DFT results

Compound & Space group & Theory & Result \\
\hline
BaFe₄Sb₂O₁₂ & I4/m & r2SCAN+U shifted to the HSE06 gap & refractive index at 589 nm (across c) 2.08; refractive index at 589 nm (along c) 2.17 \\
BaMoF₆ & R-3 & r2SCAN+U & electron mass (in the ab plane) 49 m_e; electron mass (along c) 22 m_e \\